Simulation summary

[DFT (LDA)] Li2KAs (space group Pmmn, #59): formation energy = -0.64 eV per atom
[DFT-HSE06] SnGe3Si9C (space group Cm, #8): formation energy = 0.17 eV per atom
[BLYP] Nb3Ru4Ga (space group R-3m): formation energy = -0.31 eV per atom
[SevenNet-l3i5 (machine-learned potential)] orthorhombic nickel germanide (space group Pnma, #62): formation energy = -0.32 eV per atom
[PET-OMat-S (machine-learned potential)] Ti2WGe2 (space group P4/mbm): formation energy = -0.48 eV per atom
[optPBE-vdW] GaY3Se2 (space group Immm, #71) (remark: doubtful: it includes the strain energy of another functional's geometry): formation energy = -1.50 eV per atom
[r²SCAN-L] HfNbV2C4 (space group R3m) (remark: doubtful: it includes the strain energy of another functional's geometry): formation energy = -0.66 eV per atom
[DFT-PBEsol] Sc2Co2Si (space group Immm): formation energy = -0.65 eV per atom
[DFT-PBEsol] In3BNP3 (space group Cm): formation energy = -0.09 eV per atom
[r²SCAN+SOC] Ga2HgPo4 (space group I-42m, #121) (remark: doubtful: it includes the strain energy of another functional's geometry): formation energy = -0.13 eV per atom
[vdW-DF2] Al7P4As3 (space group R3): formation energy = -0.78 eV per atom
[DFT-r2SCAN] InCa3O (space group Pm-3m, #221): formation energy = -1.58 eV per atom
[SCAN+rVV10] ordered AtBr0.5Cl2.5 (space group Cm, #8): formation energy = -0.55 eV per atom
[MACE-MPA-0+D3(BJ) (machine-learned potential)] MoKCs2Br3Cl3 (space group Fmm2, #42): formation energy = -1.68 eV per atom
[r²SCAN+rVV10] Al2InNiIr2Ti3 (space group Amm2, #38): formation energy = -0.76 eV per atom
[DFT-PBEsol] AlV5 (space group Cmmm, #65): formation energy = -0.10 eV per atom
[DFT-HSE06] Al6RhGe2 (space group P-62m, #189) (remark: doubtful: it includes the strain energy of another functional's geometry): formation energy = -0.33 eV per atom
[MACE-MPA-0 (machine-learned potential)] SnHfCd2Cu4S8 (space group Amm2, #38): formation energy = -0.59 eV per atom
[PET-OMat-S+D3(BJ) (machine-learned potential)] Ca6Sr2SiGe3 (space group Pm, #6): formation energy = -0.62 eV per atom
[BLYP] PdRh2 (space group I4/mmm, #139) (remark: doubtful: it includes the strain energy of another functional's geometry): formation energy = 0.12 eV per atom
[DFT-PBEsol] Ta2MoIr3 (space group Pmc21): formation energy = -0.52 eV per atom
[DFT-PBEsol] PbCdSn2Te4 (space group Imma): formation energy = -0.29 eV per atom
[DFT-HSE06] Rh6HfSiP3 (space group P-6, #174): formation energy = -1.09 eV per atom
[DFT-PBEsol] Ba2SnTe3 (space group P-3m1): formation energy = -1.25 eV per atom